DFT results

r2SCAN+U run on Y7BiMn8Te8O48 [P-1, #2] finished: ΔHf = -2.19 eV atom⁻¹
r2SCAN+U run on Sr5Cu2O8 [I4/mmm, #139] finished: ΔHf = -2.30 eV atom⁻¹
PBEsol run on rock-salt HfN [Fm-3m, #225] finished: ΔHf = -1.88 eV atom⁻¹ [experiment: formation enthalpy -369.3 kJ/mol (298 K)]
r2SCAN+rVV10 run on Tl2ZnSnS4 [I-42m] finished: ΔHf = -0.60 eV atom⁻¹
r2SCAN+rVV10 run on Hg3Cd8ReTe12 [P1] finished: ΔHf = -0.23 eV atom⁻¹
r²SCAN run on Rh3CuZn4 [I4/mmm, #139] finished: ΔHf = -0.41 eV atom⁻¹
r2SCAN+rVV10 run on CuPaF6 [R-3, #148] finished: ΔHf = -3.29 eV atom⁻¹
r2SCAN+U run on Ni16GaSn15O48 [R3, #146] finished: ΔHf = -1.61 eV atom⁻¹
r2SCAN+rVV10 run on Mg3Se2S [Cc, #9] finished: ΔHf = -1.51 eV atom⁻¹
r2SCAN+rVV10 run on IrBi2 [P2_1/c, #14] finished: ΔHf = -0.06 eV atom⁻¹
r²SCAN run on Hf3Pd4P3 [Pnma, #62] finished: ΔHf = -1.02 eV atom⁻¹
optB86b-vdW run on Ag2HgI2 [C2/m, #12] finished: ΔHf = -0.11 eV atom⁻¹
r²SCAN run on Hf3TaC4 [R-3m, #166] finished: ΔHf = -1.01 eV atom⁻¹
r²SCAN run on Zr16Mo4C19O [R3m, #160], NM calculation finished: ΔHf = -0.89 eV atom⁻¹
r²SCAN run on K2Pd3S4 [Fddd, #70] finished: ΔHf = -0.84 eV atom⁻¹
r2SCAN+U run on CaSn(BO3)2 [R-3] finished: ΔHf = -2.72 eV atom⁻¹